When a sheet of Cd2I3Cl (R-3m) (1 layer) is calculated with r2SCAN+D3(BJ), the me* is 0.46 m₀.

When a (110)-oriented GeNiSi surface (F-43m) (5.9 Å thick) is calculated with PBE, the vacuum work function is 4.6 eV.

We ran PBEsol on Cd3F2Br4 (I4/mmm) and found that its atomic volume is 30 Å³ per atom.

When BiSb7Te12 (R3m) is calculated with PET-OMat-S+D3(BJ) (machine-learned potential), the GH is 15.53 GPa, the aggregate Young's modulus Y (VRH) is 39.27 GPa, the highest phonon frequency at q = 0 for the cell used in the calculation is 158.1 1/cm, the energy relative to the composition-weighted average of Bi2Te3 and Sb2Te3 in their R-3m forms is 0.727 meV/atom, the ν_VRH is 0.265 and the polycrystalline longitudinal sound velocity is 2.694 km s⁻¹.

We ran r2SCAN+rVV10 on a neutral v_Sb center (site 2 of 2) in GeSb2Te4 (R3m) (supercell size: 28 atoms, reference: pure elements) (remark: doubtful: it includes the strain energy of another functional's geometry) and found that its formation energy E_f is 0.8 eV.

We ran r2SCAN on a Cd_Pd center in ThCr2Si2-type LaPd2As2 (sublattice concentration 1/10) and found that its average DOS within approximately ±0.4 eV of the Fermi level is 0.358 states/eV per atom.

When a (0001)-oriented Sc2O3 surface (R-3c) (7.2 Å thick) is calculated with PBE, the surface energy γ is 1.1 J/m^2.

When a (010)-oriented C54 TiSi2 surface (4.1 Å thick) is calculated with PBE, the average DOS within approximately ±0.2 eV of the Fermi level is 0.775 states/eV per atom.

When a (111)-oriented bcc Fe surface (Im-3m) (10.6 Å thick) is calculated with WC, the average DOS within approximately ±0.2 eV of the Fermi level is 1.184 states/eV per atom, the spin polarisation of the electronic states near the Fermi level is 13.85 % and the largest on-site spin moment is 2.772 Bohr magnetons.

When ordered PbS0.5Se0.5 (C2/m) is calculated with PBEsol (remark: doubtful: it includes the strain energy of another functional's geometry), the ΔHf is -0.6 eV/atom.

When Sc substituting for Cr in rutile CrO2 (P42/mnm) (1 in 8) is calculated with PBEsol, the average DOS within approximately ±0.4 eV of the Fermi level is 0.366 states/eV per atom, the spin polarisation of the electronic states near the Fermi level is 95.23 %, the net spin magnetization integrated over the cell is 13 Bohr magnetons and the largest on-site spin moment is 2.077 Bohr magnetons.

We ran LDA on a neutral v_Se center (site 1 of 8) in ordered In0.125Ga0.875Se (P3m1) (supercell size: 48 atoms, reference: pure elements) (remark: doubtful: it includes the strain energy of another functional's geometry) and found that its formation energy E_f is 3.2 eV.

We ran LDA on the (100) surface of Mg2SnSiN4 (I-4) (9.4 Å film) and found that its ionization potential (IP) is 5.3 eV.

When a (100)-oriented TeSe5 surface (C2) (15.8 Å thick) is calculated with PBE0@PBE, the electron affinity (EA) is 4.7 eV.

We ran AM05 on a neutral v_Si center (site 1 of 9) in ordered Ge0.1Si0.9 (Cm) (30-atom host supercell) (remark: doubtful) and found that its net spin magnetization integrated over the cell is 0.125 Bohr magnetons and its largest on-site spin moment is 0.017 Bohr magnetons.

When a (100)-oriented ordered W0.25Mo0.75 surface (C2/m) (8.9 Å thick) is calculated with MACE-MPA-0 (machine-learned potential), the surface energy γ is 2.9 J/m^2.